DFT results

- trigonal Al4N5H3 (space group P3, #143): r2SCAN volume 9 Å³/atom
- Rh5Bi8 (space group C2/m): r2SCAN+rVV10 volume 24 Å³/atom
- Ni12GaTe20Cl3 (space group C2/m): r2SCAN+rVV10 volume 24 Å³/atom
- tetragonal Ca5Ag2Sb (space group I4/mcm, #140): r2SCAN+rVV10 volume 29 Å³/atom
- Ca3Y2GeS4 (space group Cm): r2SCAN volume 23 Å³/atom
- CuGeB6 (space group Cmce): r2SCAN volume 9 Å³/atom
- monoclinic Pt2GaGeSe8 (space group P2/m, #10): r2SCAN+D4 volume 21 Å³/atom
- SrTiF6 (space group Fm-3m): r2SCAN volume 20 Å³/atom
- monoclinic HgCdZn2Ti9N8 (space group P2/m, #10): r2SCAN volume 11 Å³/atom
- Cs3Pt6Ge4Si2 (space group Fmmm): r2SCAN volume 26 Å³/atom
- orthorhombic Al2Si2O7 (space group Aea2, #41): r2SCAN volume 13 Å³/atom
- orthorhombic Co2IrPt (space group Cmcm, #63): r2SCAN volume 13 Å³/atom